{"formula": "rhombohedral Al2Ga5P3Sb4", "sg": "R3m, rhombohedral", "case": "pressure: 1.5 GPa", "xc": "DFT (r2SCAN)", "change in volume [%]": -2.204}
{"formula": "InScGe2O7", "sg": "C2", "xc": "DFT-PBEsol", "remark": "without LO-TO splitting", "highest zone-center phonon frequency [cm⁻¹]": 959}
{"formula": "InGa3AsBi3", "sg": "R3m", "xc": "DFT (r2SCAN)", "remark": "without LO-TO splitting", "highest zone-center phonon frequency [cm⁻¹]": 236}
{"formula": "tetragonal CuN2S2Y3", "sg": "P-4m2, tetragonal", "xc": "DFT (r2SCAN)", "density [g/cm³]": 4.300, "mean distance to the nearest neighbour [Å]": 2.308, "lattice constant a [Å]": 3.994, "lattice constant c [Å]": 10.23, "mean distance from the Y site to its 4 nearest neighbours [Å]": 2.394}
{"formula": "Mg4Au4GaSn3", "sg": "P-43m", "case": "on the lattice of Mg4Au4Al3Ga", "xc": "TM", "density of states within about 0.4 eV of the Fermi level [states/eV per atom]": 0.310}
{"formula": "cubic Ni3PdZn8", "sg": "Pm-3m, cubic", "xc": "MACE-MPA-0 (machine-learned potential)", "bulk modulus [GPa]": 83}
{"formula": "tetragonal CoCu8IrNi2", "sg": "I4/mmm, tetragonal", "xc": "r2SCAN+rVV10", "density of states within about 0.4 eV of the Fermi level [states/eV per atom]": 0.650, "largest spin moment on one atom [μB]": 2.101, "energy of mixing from IrNiCu4 and CoNiCu4 in the P4/mmm structure [meV/atom]": -25.61}
{"formula": "tetragonal BaGeSi2Zn4", "sg": "P4/mmm, tetragonal", "xc": "hybrid DFT (HSE06)", "calculated band gap [eV]": 0.0}